Within r²SCAN+rVV10, bare amorphous Al2O3 (1.11 nm² cell) (remark: one patch of a glass that a learned potential made) is found to have a highest occupied level of the slab's upper half (relative to vacuum) of -7.21 eV and a lowest unoccupied level of the slab's upper half (relative to vacuum) of -2.87 eV.